Simulation summary

* TS(Pt(CH3)2(CO)2 + Si2H6 → Pt(SiH3)2(CH3)2(CO)2, gas-phase oxidative addition), singlet pathway: ωB97X-D3(BJ) interatomic distance of the Si–Si bond undergoing cleavage 2.44 Å, Mayer bond order of the scissile Si–Si bond 0.88, r(Pt–Si) of the shorter forming bond 2.71 Å, Mayer bond order of the shorter Pt-Si bond being formed 0.24, d(Pt-Si), longer forming bond 2.73 Å, Mayer bond order for the longer incipient Pt-Si bond 0.20
* second reaction intermediate of aqueous-phase cleavage of SiF3-SiH2F, a silicon cluster model, at the Si-Si bond by the HF2⁻ anion, 3 further explicit waters, etchant at 1 mol/L, associative path; at this point: adduct: B3LYP-D4/C-PCM Si–Si(leaving group) distance 2.336 Å
* first saddle point for oxidation of the Si-Si bond of SiHF2-SiH3, a cluster model of silicon, by H2SO5 in water, 3 further explicit waters, etchant at 1 mol/L, its parts already together, multistep oxidation; at this point: Si-O forms and H transfer: B3LYP-D4/C-PCM Si–Si(leaving group) distance 2.361 Å, magnitude of the imaginary vibrational frequency 303 1/cm, forming Si–O bond distance 1.961 Å, attack angle relative to the bond to the leaving group 84 deg
* the first intermediate in the aqueous cleavage of the Si-Si bond of SiF3-Si(GeH3)3 (a cluster model of SiGe) by OH⁻, 3 further explicit waters, etchant at 1 mol/L, associative path; at this point: adduct: B3LYP-D4/C-PCM Si–Si(leaving group) distance 2.351 Å, new Si–O bond length 1.673 Å, ∠(new bond, bond to LG) 122 deg
* transition state in the aqueous cleavage of the Si-Si bond of SiH(SiH3)2-SiH3 (a cluster model of silicon) by HF, 6 further explicit waters, etchant at 1 mol/L, direct path with no adduct; at this point: Si-F forms, Si-Si breaks and H transfer: B3LYP-D4/C-PCM Si–Si(leaving group) distance 3.524 Å, magnitude of the imaginary vibrational frequency 185 1/cm, forming Si–F bond distance 1.680 Å, attack angle relative to the bond to the leaving group 175 deg
* first saddle point for oxidation of the Si-Si bond of SiF3-SiH2SiH3, a cluster model of silicon, by H2O2 in water, 3 further explicit waters, etchant at 1 mol/L, multistep oxidation; at this point: Si-O forms: B3LYP-D4/C-PCM Si–Si(leaving group) distance 2.336 Å, magnitude of the imaginary vibrational frequency 113 1/cm, forming Si–O bond distance 2.256 Å, attack angle relative to the bond to the leaving group 83 deg
* transition state in the aqueous oxidation of the Si-Si bond of SiH2(SiH3)-SiH3 (a cluster model of silicon) by H2O2 with HCl, 3 further explicit waters, etchant at 1 mol/L, its parts already together, one-step oxidation; at this point: 2 Si-O bonds form, Si-Si breaks, O-O breaks and 2 H transfers: B3LYP-D4/C-PCM Si–Si(leaving group) distance 2.413 Å, magnitude of the imaginary vibrational frequency 457 1/cm, forming Si–O bond distance 2.669 Å, attack angle relative to the bond to the leaving group 44 deg
* Si-Si bond oxidation intermediate of Si(SiH3)(OH)2-SiH3 (cluster model of Si) with HO2⁻ in aqueous solution, 2 further explicit waters, etchant at 1 mol/L, multistep oxidation; at this point: adduct: B3LYP-D4/C-PCM Si–Si(leaving group) distance 2.364 Å
* first transition state in the aqueous cleavage of the Si-Si bond of Si(SiH3)2F-SiH3 (a cluster model of silicon) by OH⁻ with N(CH3)4⁺, 3 further explicit waters, etchant at 1 mol/L, its parts already together, associative path; at this point: Si-O forms and H transfer: B3LYP-D4/C-PCM (remark: a structure keeps a stray imaginary mode) Si–Si(leaving group) distance 2.349 Å, magnitude of the imaginary vibrational frequency 181 1/cm, forming Si–O bond distance 2.308 Å, attack angle relative to the bond to the leaving group 81 deg
* third transition state in the aqueous cleavage of the Si-Si bond of Si(OH)2-Si on an edge of a ten-atom cage cut from silicon and capped with H, as on a (100) face (a cluster model of silicon) by water (helped by H3PO4), 3 further explicit waters, etchant at 1 mol/L, associative path; at this point: H transfer: B3LYP-D4/C-PCM Si–Si(leaving group) distance 4.449 Å, magnitude of the imaginary vibrational frequency 706 1/cm